According to ωB97M-V//ωB97X-D3(BJ), gaseous InH2(iPr) (name: dihydrido(isopropyl)indium) has an In-centred 5p character of the orbital holding the additional electron in the structurally relaxed anion of 69 %, an In-centred 5s character of the orbital holding the additional electron in the structurally relaxed anion of 14 %, a H-centred 1s character of the orbital holding the additional electron in the structurally relaxed anion of 8 %, a C-centred 2p character of the orbital holding the additional electron in the structurally relaxed anion of 4 %, an excess-electron orbital weight outside the occupied free-atom shells (relaxed anion) of 4 % and a r_rms of the extra electron's orbital in the relaxed anion of 2.2 Å. According to r2SCAN, an In atom (with a share of the trapped electrons; neighbours O at 2.16, 2.22, 2.26, 2.26 and 2.34 Å; nearest metal Zn at 3.12 Å; 5.85 Å from the defect) at interstitial H (charge -1; as a hydroxyl; nearest metals In at 2.6 Å, In at 2.7 Å, In at 2.8 Å, In at 2.9 Å and In at 2.9 Å) in amorphous In-Zn oxide (In:Zn = 5:1) (remark: such values missed their lab check, which had only other elements; a learned potential made the glass; it may ionize in a larger cell; metals trap two of the electrons, and in HSE06 such forms are almost never as stable as charge +1; includes a lasting rearrangement of the glass) has a C_Q(¹¹⁵In) of -109 MHz and an electric-field-gradient (EFG) asymmetry η of 0.56. At the r2SCAN + Landauer transport level, Al at the (11-21)[1-100] symmetric tilt grain boundary in hcp Ru (substituting for Ru, 4.77 solute atoms per nm²) (remark: this method missed its lab check on pure metals' clean boundaries; the solute changed the boundary's structure; may not be converged) shows an impurity-induced excess boundary resistance (resistance × area) of 0.262 fΩ m², a RA of 0.658 fΩ m², a mean electron reflectivity of 50.8 % and a conductance per area from the Landauer formula of 0.7726 ×10¹⁵ S/m². At the HSE06 ΔSCF level, an O atom (bonded to 1 Si at 1.53 Å; 0.0 Å from the defect's centre; 5.5 Å into the amorphous SiO2 from the interface) at an O dangling bond (backed by one Si) (charge -1; 5.5 Å into the amorphous SiO2 from the interface) in a stack of SiO2 on Si(001) under 1.5% biaxial tension (remark: atoms' shifts narrowly missed their lab check; one small model of the interface) shows an O 1s core-level shift with respect to the mean binding energy in the interior of a-SiO₂ without the defect of -5.43 eV. At the PBE0-D3(BJ) level, gaseous InMe2(NC4H8) (NC4H8: pyrrolidino) shows a central-atom-to-ligand In-C distance of 2.149 Å, a central-atom-to-ligand In-N distance of 2.031 Å, an intrinsic atomic orbital charge on the central In of 0.97 e and a net atomic charge of the central indium atom by Bader partitioning of 1.32 e. At the r2SCAN level, wolfram (space group Im-3m, No. 229) (constant hydrostatic P = 8 GPa, tension ∥ [100], other σ_ij relaxed, σ and ε referenced to the state under P alone) shows a strain perpendicular to both the pulling direction and [010] at 1% axial extension of -0.3 %, a strain perpendicular to both the pulling direction and [010] at 2.5% axial extension of -0.7 %, a strain perpendicular to both the pulling direction and [010] at 5% axial extension of -1.4 %, a strain perpendicular to both the pulling direction and [010] at 7.5% axial extension of -2.1 %, a strain perpendicular to both the pulling direction and [010] at 10% axial extension of -2.8 % and a strain perpendicular to both the pulling direction and [010] at 12.5% axial extension of -3.7 %. According to HSE06 + transition-state theory with r2SCAN prefactors, interstitial hydrogen in amorphous indium gallium zinc oxide (In:Ga:Zn = 2:1:1) (S6 (171-atom structural model)) (remark: a learned potential made the glass; the activation energy is too high, to judge by measurements) has an activation energy of the defect's diffusivity at charge +1, 100 to 400 °C of 1.19 eV and a log₁₀(D₀ / cm² s⁻¹) for charge state +1, 100–400 °C of -1.4. At the r2SCAN level, a Va_C center in cubic diamond (carbon) (net magnetization 1 μB (q = +1), 0 μB (q = 0)) (remark: the spin is unsure; may be a broken-symmetry spin state; such values missed their lab check) shows an E(q = +1, R_eq of q = 0) − E(q = +1, R_eq of q = +1) of 0.10 eV, a Huang–Rhys factor S for relaxation in charge state +1 from the geometry of charge state 0 of 1.1, an energy of the effective phonon mode at charge +1, 1D configuration coordinate for the +1/0 transition of 94 meV, an E(q = 0, R_eq of q = +1) − E(q = 0, R_eq of q = 0) of 0.10 eV, a Huang–Rhys factor S for relaxation in charge state 0 from the geometry of charge state +1 of 1.0 and an energy of the effective phonon mode at charge 0, 1D configuration coordinate for the +1/0 transition of 95 meV. At the r2SCAN+rVV10 level, Pt ad-cluster of 5 atoms on Co(0001) (non-reacted adsorption configuration) (remark: this method missed its lab check; a larger cell may hold a lower, longer shape) shows an energy of the heaped or upright form less the flat-lying form of 1.45 eV. At the rev-vdW-DF2 level, an ordered monolayer of the alkyne C10H18 (R-C≡CH → RCC* + ½ H2, R = octyl) on bare Cu(100) (4.51 molecules per nm², 2 per cell) (remark: not checked against measurements) shows a reaction energy per molecule relative to the uncoated surface and gas-phase molecules (negative = favorable) of -1.62 eV, a monolayer formation energy per unit area from the uncoated surface and the gas (negative if favourable) of -7.3 eV/nm² and a φ (uncoated substrate) of 4.81 eV. At the HSE06 level, an oxygen vacancy near the a-Al₂O₃/β-Ga₂O₃(-201) interface (site with 2 Al and 2 Ga neighbors in amorphous Al₂O₃, 0.7 Å away from interface 2) (remark: one site in one model; a metastable level; a lower structure may be missing; this method missed its lab check) shows a vertical level above valence band of β-Ga2O3 (charge +1 to +2) of 2.33 eV, a reorganization energy in the final charge state, q = +1 → +2 of 1.52 eV and an offset ΔQ of the potential energy minima in the configuration coordinate diagram, +2/+1 of 3.2 amu^½ Å. At the PBEsol on r2SCAN+rVV10 geometries level, an unsupported (001) nanosheet comprising 4 cationic layers of orthorhombic Pca21-HfO₂ (c as the polar axis, 1 O²⁻ taken from the negative surface and placed on the positive one per 1×2 cell of area 52 Å², polarity that of the as-cut slab) (remark: not checked against measurements; the film left that phase as it relaxed, and what it became depends on the search) shows a slab energy in excess of the bulk crystal divided by the total area of both surfaces of 1.620 J/m^2, an energy difference E − E_m (m: bulk monoclinic P21/c phase) of 722.2 meV per cation and an E_vac(P+ face) − E_vac(P− face) of 0.28 eV.